{"compound": "Ca2GeSiN4", "space_group": "I-4", "system": "B-on-Si substitution (BSi), 1 in 4", "method": "SOGGA", "remark": "doubtful: it includes the strain energy of another functional's geometry", "energy of substitution [eV]": 3.42}
{"compound": "Hf2NbGa", "space_group": "P4/mmm", "system": "(110) surface, 12.1 Å film", "method": "HISS", "workfunction [eV]": 4.55}
{"compound": "Ag2CdSiS3Te", "space_group": "Cm", "system": "P substituting for Te, 1 in 4", "method": "SOGGA", "calculated largest gap near E_F [eV]": 0.582, "calculated electronic gap between occupied and empty levels [eV]": 0.000}
{"compound": "Ta3Ni", "space_group": "Pm-3n", "system": "neutral Ni vacancy, 32-atom cell", "method": "DFT-LDA", "DOS within ~0.4 eV of E_F [states/eV per atom]": 1.017}
{"compound": "ScAl2N3", "space_group": "Cm", "system": "neutral F interstitial defect (F_i), 36-atom cell, from the pure elements", "method": "DFT-LDA", "remark": "doubtful: it includes the strain energy of another functional's geometry", "E_f [eV]": -1.14}
{"compound": "Mg4Ti2SiGeN8", "space_group": "Pm", "method": "GGA-PBEsol", "calculated band gap [eV]": 2.53}
{"compound": "PbSn2ZnSe2S2", "space_group": "P1", "method": "PET-OMat-S (machine-learned potential)", "ΔH_mix relative to PbSn2ZnS4 (Cm) and PbSn2ZnSe4 (Cm) [meV atom⁻¹]": 4.244}
{"compound": "Sr2Zn3 (1 1 0) surface", "space_group": "Cmce", "system": "9.9 Å film", "method": "r²SCAN", "calculated band gap [eV]": 0.00}
{"compound": "CaY2Au2AgIn3", "space_group": "Imm2", "method": "r²SCAN", "θ_D from elastic constants [K]": 226.8}
{"compound": "Li4Sr4AsP3", "space_group": "Pm", "method": "PET-OMAD-S (machine-learned potential)", "formation energy [eV atom⁻¹]": -1.02}
{"compound": "FrZnI3 (0 1 0) surface", "space_group": "Cmc2_1", "system": "22.1 Å film", "method": "mBEEF", "IP [eV]": 6.41}
{"compound": "PbFCl-type CaFCl", "system": "neutral Cl vacancy (VCl), under +1.2% of biaxial strain in the (001) plane, 24-atom cell", "method": "r2SCAN+rVV10", "M_tot per cell [μ_B]": 1, "maximum site-projected spin moment [μ_B]": 0.022}
{"compound": "BaAg (0 1 0) surface", "space_group": "Pnma", "system": "7.3 Å film", "method": "r²SCAN", "specific surface energy [J/m²]": 0.49}
{"compound": "Mg5Zn3O8", "space_group": "R-3m", "system": "Cu substituting for Mg (site 2 of 3), 6.67% Cu", "method": "HSE", "remark": "doubtful: the cell's symmetry or starting geometry may have kept it from a lower structure", "calculated largest gap near E_F [eV]": 3.340, "calculated electronic gap between occupied and empty levels [eV]": 3.340}
{"compound": "TlFeBr4 (0 0 1) surface", "space_group": "Pnna", "system": "10.1 Å film", "method": "GGA-PBEsol", "remark": "not the ground state", "IP [eV]": 6.47}
{"compound": "AgGaTe2 (11-20) surface", "space_group": "R3m", "system": "6.7 Å film", "method": "r2SCAN+SOC", "specific surface energy [J/m²]": 0.19}